Calculated properties

Mo5HfCN5 (space group P3m1, no. 156), biaxial ε∥ = -4.5%, (11-20) plane
functional: r2SCAN
lattice parameter a: 2.826 Å
c lattice constant: 16.35 Å
density: 10.44 g/cm^3
⟨dNN⟩: 2.135 Å
minimum first-shell distance around C: 2.134 Å
longest C–X distance (X = first-shell neighbor): 2.151 Å

AgCo2 (space group I4/mmm, no. 139), biaxial ε∥ = -3.6%, (001) plane
functional: PBEsol
lattice parameter a: 2.574 Å
c lattice constant: 11.12 Å
density: 10.18 g/cm^3
⟨dNN⟩: 2.419 Å
minimum first-shell distance around Co: 2.341 Å
longest Co–X distance (X = first-shell neighbor): 2.341 Å